Calculated properties

## amorphous oxide with a metal composition of In:Ga:Zn = 2:2:1, O atom (neighbours Ga at 1.85 Å (which has 4 O), In at 2.09 Å (6 O), In at 2.11 Å (6 O)), non-defective cell, melt-quench realization 4, spectrum broadened by 1 eV, photon energies calibrated using the experimental ZnO peak
r2SCAN with a full core hole results
remark: not checked against measurements; a learned potential made the glass
cross section at the 1st of 5 maxima in the O K-edge NEXAFS spectrum: 1.10 Mb
σ$_{peak}$ (O K-edge, 2nd of 5 peaks): 0.89 Mb
O K-edge XAS peak height (absolute cross section, 3rd of 5 peaks): 0.82 Mb
cross section at the 4th of 5 maxima in the O K-edge XANES: 0.39 Mb
cross section at the 5th of 5 maxima in the O K-edge XANES: 0.35 Mb

## aluminium in Fm$\bar{3}$m, sheared along [1$\bar{1}$0] on (111), cell otherwise free to relax
DFT (PBEsol) results
remark: the same calculation in r2SCAN missed its lab check; in r2SCAN an instability sets in before the peak
theoretical shear strength at the first true-stress peak: 3.80 GPa

## Σ = 3 (11 11 $\bar{4}$)_1/(1 1 16)_2 asymmetrical [1$\bar{1}$0] tilt boundary in b.c.c. tungsten
PBEsol with spin–orbit coupling + Landauer transport results
remark: the same calculation in r2SCAN missed its lab check
area-normalized resistance: 1.76 fΩ m²
R̄ (incident from (11 11 $\bar{4}$) grain): 57.1 %
R̄ (incident from (1 1 16) grain): 59.4 %
specific Landauer conductance (per unit area): 0.3312 ×10¹⁵ S/m²

## HCl attack on a Ge(OH)$_3$-OSiH$_3$ cluster representing oxidized SiGe with Ge–O bond rupture in aqueous medium, with 3 extra water molecules treated explicitly, 1 mol L⁻¹ preassembled etchant, via an associative pathway
r2SCAN-D4/SMD//B3LYP-D4 results
remark: this method missed its lab check
Gibbs free energy of the reactant complex relative to the separated reactants at 25 °C: 10.1 kJ/mol
relative Gibbs energy of TS1 (Ge-Cl formation, 25 °C, separated reactants taken as zero): 26.9 kJ/mol
ΔG for forming the first intermediate, an adduct, from the separate reactants at 25 °C: 15.7 kJ/mol
Gibbs energy ΔG at 25 °C of transition state 2 (2 hydrogen transfers) referenced to infinitely separated reactants: 23.4 kJ/mol
relative Gibbs energy of the adduct INT2 (25 °C, separated reactants as zero): 28.6 kJ/mol
ΔG(TS3, Ge–O cleavage) vs. separated reactants at 25 °C: 35.0 kJ/mol

## InGaZnO$_4$ (amorphous, low density, 4.75 g/cm³), O atom (bonded to 1 In, 1 Ga and 2 Zn; 3.05 Å from the defect) at an O vacancy (charge 0; the missing O was bonded to 1 In and 2 Ga; nearest metals In at 1.6 Å, Ga at 1.6 Å, Ga at 2.5 Å, Ga at 3.3 Å and Ga at 3.6 Å)
HSE06 on r2SCAN geometries results
remark: such values missed their lab check; a learned potential made the glass; includes a lasting rearrangement of the glass
electric quadrupole coupling constant C_Q of the O-17 nucleus: 2.78 MHz

## D023 Al3Zr(114) / 7 atomic planes of Ta-terminated rock-salt TaN(111) / D023 Al3Zr(114) junction, bottom-to-top order, 1:7:1 commensurate interface supercell (surface cells per layer), max. strain 3.5%, layer-to-layer twist of close-packed rows 26°, then 26°, top and bottom electrodes aligned
DFT (r2SCAN) results
remark: an idealized interface
interfacial separation between TaN and the underlying Al$_3$Zr: 2.39 Å
minimum Al-N distance at the interface between the lower Al$_3$Zr and the TaN: 3.50 Å
minimum Al-Ta distance at the interface between the lower Al$_3$Zr and the TaN: 2.64 Å
minimum Zr-Ta distance at the interface between the lower Al$_3$Zr and the TaN: 2.87 Å

## gaseous AlH2(NHMe), name: dihydrido(methylamido)aluminium
CCSD(T)//ωB97X-D3(BJ) results
vertical IP: 9.25 eV

## Mo(110) with half a monolayer of O adsorbed at three-fold hollows in a (2×1) pattern, surface Mo atom (bonded to O and 10 Mo, and to Cl of the adsorbate; 1.1 Å below the adsorbate-free surface's top heavy atom; one of 4 alike) beside reacted TaCl5 (split into Cl4Ta (on Mo and O) and Cl (on Mo)), adsorbed at an areal density of 0.89/nm²
r2SCAN on r2SCAN+rVV10 geometries results
remark: other products may be lower
ground-state partial charge on Mo from Bader analysis: 0.51 e
Q$_{Bader}$ of Mo (final state, incl. core-hole charge): 0.07 e
initial-state Mo 3d5/2 CLS range over like atoms (max − min): 0.21 eV

## aqueous-phase ligand substitution step [TiO(H$_2$O)$_5$]²⁺ + C$_3$H$_4$O$_4$ ⇄ [TiO(C$_3$H$_4$O$_4$)(H$_2$O)$_4$]²⁺ + H$_2$O, ligand, in any protonation state: malonate
LC-ωPBE-D3(BJ)/SMD//B3LYP-D4 with no outer waters results
remark: not checked against measurements, and ωB97M-V/SMD's mean absolute error on binding constants is 8.1 log units
log K at 25 °C: -2.2

## atomic H adsorbed on Ir(211) precovered with 9.1 NH per nm², 1.09 nm² cell
RPBE//rev-vdW-DF2 results
remark: the same calculation in rev-vdW-DF2 missed its lab check on clean surfaces; the layer rearranges into a higher form than its reference, and a lower one may exist
formation energy referenced to gas-phase H$_2$: -0.14 eV
adsorption energy difference from the bare surface (positive if weaker): 0.51 eV

## gas-phase oxidative addition Ru(PhEt) + H2O → RuH(PhEt)(OH), PhEt: ethylbenzene
ωB97X-D3(BJ) (ωB97X-V for some structures) results
ΔS‡ for the triplet channel referenced to the isolated reactants (T = 298 K, p = 1 bar): -138.7 J/(mol K)
ZPE(TS) − ZPE(separated reactants) for the triplet channel: -4.1 kJ/mol

## cobalt metal in P6$_3$/mmc, cleavage along a (0001) plane decorated with C interstitials, C coverage 4.78 atoms nm⁻² or 1 per 4 primitive 1×1 cells, no net cell charge, cleavage through a 1.98 Å interlayer gap
r2SCAN on rescaled PBEsol geometries results
remark: not checked against measurements
rigid ΔW$_{sep}$ per C atom (doped minus pure crystal): 0.39 eV
critical cleavage stress σ$_c$ for rigid separation, estimated at the PBEsol peak-stress opening: 37.5 GPa
relative change in peak traction with respect to the pure crystal, estimated at the PBEsol peak opening: 8.1 %

## amorphous HfO2 on amorphous In2O3, In atom (bonded to 6 O at 2.16 to 2.36 Å; 7.0 Å into the amorphous In2O3 from the interface) in a stack
PBEsol ΔSCF on HSE06 geometries results
remark: atoms' shifts narrowly missed their lab check; one small model of the interface
In 3d binding energy shift relative to the average inside the amorphous In$_2$O$_3$: 0.19 eV
initial-state component of the indium 3d chemical shift from the mean peak position inside the amorphous In$_2$O$_3$: 0.20 eV
final-state (relaxation) component of the In 3d chemical shift referenced to the mean peak position inside the amorphous In$_2$O$_3$: -0.01 eV

## the gas-phase reaction Bi(hmds)3 → Bi(hmds)2 + hmds, hmds: bis(trimethylsilyl)amido
PBE0-D3(BJ) results
remark: not checked against measurements
BDE at 298 K: 228.9 kJ/mol
ΔrS(298 K, 1 bar): 286 J/(mol K)

## OH-terminated amorphous Al$_2$O$_3$ (7.2 OH nm⁻²), reaction SiMe2Cl2 → SiMe2Cl* + Cl* (SiMe2Cl2 = dichlorodimethylsilane), 1.11 nm² supercell, gas pressure 10 Pa
transition-state theory on r2SCAN+rVV10 results
remark: this method missed its lab check on sticking probabilities; a lower path may exist; one patch of a glass that a learned potential made; the slab has a lower form; with estimated vibrations
log10 A (s⁻¹), reaction from the adsorbed state, 250 °C: 13.0
log10 of the surface reaction rate constant relative to the adsorbed state, k in s⁻¹, T = 250 °C: 1.2

## fcc Cu(111) / ~20 Å melt-quenched TaN / fcc Cu(111) junction, lowest-energy of 3 small samples, listed bottom to top, close-packed rows parallel, both leads aligned
DFT (r2SCAN) results
remark: a learned potential made the glass
areal Bader charge density of the bottom Cu: -2.2 e/nm²
net Bader charge per unit area of the TaN: 4.8 e/nm²
Bader charge transfer per unit area, top Cu (positive when this Cu donates electrons): -2.5 e/nm²

## polar orthorhombic (Pca21) HfO$_2$ with Sm on 18.8% of the cation sites and compensating vacancies on 4.69% of the O sites, stress-free, Hf$_{26}$Sm$_6$O$_{61}$ SQS supercell, one configuration
DFT (r2SCAN) results
remark: not checked against measurements; the polar phase is strongly distorted
lattice parameter a: 5.256 Å
b lattice parameter: 5.135 Å
unit-cell edge c: 5.156 Å

## 4H-carborundum in P6$_3$mc, carbon divacancy (VC–VC), 4H polytype, charge state -1, S = 1/2, both on quasi-cubic C sites, approximately C1 symmetry
PBEsol on HSE06 geometries results
N↑ − N↓ summed over all C atoms: 0.28 electrons
N↑ − N↓ summed over all Si atoms: 0.72 electrons

## tetragonal (P42/nmc) HfO2 with Ca on 3.12% of the cation sites and compensating vacancies on 1.56% of the O sites, stress-free, one quasi-random Hf31CaO63 cell
r2SCAN+rVV10 results
mean q$_B$(Ca): 1.59 e
mean q$_B$(Hf): 2.74 e
mean q$_B$(O): -1.37 e

## polar Pca2₁ phase of ZrO$_2$ with 6.25 cat.% Ce, (001) film, in-plane biaxial strain -3%, a single quasi-random Zr$_{30}$Ce$_2$O$_{64}$ configuration, best (lowest) unconstrained path found for reversing P in 32 f.u.
DFT (LDA) results
remark: not checked against measurements; the path passes a structure below both polar states
polarisation switching barrier: 30.2 meV per formula unit

## rupture of the In–As bond of In(OH)$_2$(H$_2$O)-AsH$_2$ (a molecular model of InAs) on attack by acetic acid in water, extra explicit waters: 3, etchant: 1 M, path: new group binds to the metal first
ωB97M-V/SMD//B3LYP-D4 results
remark: this method missed its lab check; the change with temperature is unreliable; the metal has fewer neighbors than in many solids, so may react far more easily than its film; the metal may hold too few waters; ωB97M-V's barriers on metals are below measured ones
free energy of activation ΔG$_{act}$ (80 °C, max. rise from reactants or any prior minimum, even off-path): 99.0 kJ/mol
log10 of the per-bond transition state theory rate in s⁻¹ at 80 °C in 1 M etchant: -1.8

## C + Br system (two neutral atoms in free space), μ < 0 if Br is δ−, lowest-energy electronic solution found
scalar-relativistic r2SCAN results
dipole moment μ at an interatomic distance of 1.5 Å: 2.87 D
dipole moment μ at an interatomic distance of 1.6 Å: 2.52 D

## otherwise H-covered Si(001)-2×1, band of the Ge-H stretch of GeH2 bonded to two Si (the higher in wavenumber of 2 such; one mode per cell) at the reacting site before the step Cl* + H* → HCl(g) (with both atoms from the first of two neighbouring top atoms that aren't dimerised (SiH-Cl and GeH-H); each site atom also has an outer H), 2.4 nm² cell
DFT (PBEsol) results
remark: not checked against measurements
absolute IR intensity A per cell (E-field perpendicular to the surface): 2.8 km/mol

## borophosphosilicate glass (Si$_{28}$B$_6$P$_4$O$_{75}$, B:P:Si = 3:2:14), reaction Si-O + H2 → Si-H + H-O of one molecule with one Si-O bond, 3-bond average, typical sites
r2SCAN on r2SCAN+rVV10 geometries results
remark: the same calculation in r2SCAN+rVV10 missed its lab check on reaction energies; the glass is a bond-switching model
energy of the product minus that of the free molecule plus the empty glass: 1.44 eV

## aqueous conversion of [Ce(NH3)(OH)(H2O)7]³⁺ (capped square antiprismatic, singlet) to [Ce(NH3)(OH)(H2O)5]³⁺ (capped trigonal prismatic, singlet), reaction balanced with liquid water
LC-ωPBE-D3(BJ)/SMD//B3LYP-D4 with no outer waters results
remark: not checked against measurements
change in standard Gibbs free energy at 25 °C: -15.8 kJ/mol

## the gas-phase dissociative ionization e⁻ + ZnH2 → ZnH + H⁺ + 2 e⁻
PBE0-D3(BJ)//ωB97X-D3(BJ) results
remark: not checked against measurements
thermochemical threshold at 0 K: 16.84 eV

## H-doped SnO$_2$ (P42/mnm, 2.08% of O sites substituted, 1.1×10²¹ cm⁻³), periodic dopants in the neutral charge state, lattice vectors of the r2SCAN-relaxed undoped host, spin-orbit effects omitted
TASK on r2SCAN geometries results
remark: the same calculation in HSE06 missed its lab check; the Fermi level is uncertain
Fermi level position with respect to the valence band edge (E$_F$ − E$_v$): 3.707 eV
blue shift of the absorption edge: 1.249 eV

## amorphous oxide with a metal composition of In:Ga:Zn = 1:1:2, O atom (bonded to 1 In, 1 Ga and 2 Zn; 3.93 Å from the defect) at interstitial H (charge +1; as a hydroxyl; nearest metals Zn at 2.5 Å, Zn at 2.6 Å, Zn at 2.6 Å, Zn at 2.9 Å and Zn at 3.0 Å)
HSE06 on r2SCAN geometries results
remark: such values missed their lab check; a learned potential made the glass; includes a lasting rearrangement of the glass
electric quadrupole coupling constant C_Q of the O-17 nucleus: -2.67 MHz

## amorphous MoO3 with 4.1 OH per nm² (a model of molybdenum's native oxide), aniline adsorbed, 1.46 nm² cell
r2SCAN+rVV10 results
remark: not checked against measurements; an electron probably moves on adsorption; one patch of a glass that a learned potential made; the adsorbed molecule is an ion
molecular adsorption energy (negative if bound): -1.13 eV

## platinum in Fm$\bar{3}$m, (111) cleavage with Si replacing Pt atoms at the fracture plane, Si coverage 3.72 atoms nm⁻² or 1 per 4 primitive 1×1 cells, no net cell charge, cleavage through a 2.27 Å interlayer gap
RPBE on rescaled r2SCAN geometries results
remark: the same calculation in r2SCAN missed its lab check
relaxed ΔW$_{sep}$ per Si atom (bulk-to-surface E$_{seg}$, negative if embrittling): -0.56 eV
relative change in relaxed cleavage energy compared with the pristine crystal: -12.6 %

## reaction MoH(Cp)* → Mo(Cp)* + H* on Si-terminated tetragonal MoSi2(112)
harmonic transition-state theory on r2SCAN+rVV10//rev-vdW-DF2 results
remark: the same calculation in rev-vdW-DF2 missed its lab check on barriers
200 °C forward rate constant, log10(k/s⁻¹): 12.5
300 °C forward rate constant, log10(k/s⁻¹): 12.6
400 °C forward rate constant, log10(k/s⁻¹): 12.7
log10 k$_b$ (s⁻¹ per site, unit coverages) at 300 °C: 4.7

## wurtzite Al0.75Sc0.25N with B on 8.33% of the cation sites, stress-free, one quasi-random Al32Sc12B4N48 cell
DFT (PBEsol) results
open-circuit LA velocity along c, v$_L$^D: 9.01 km/s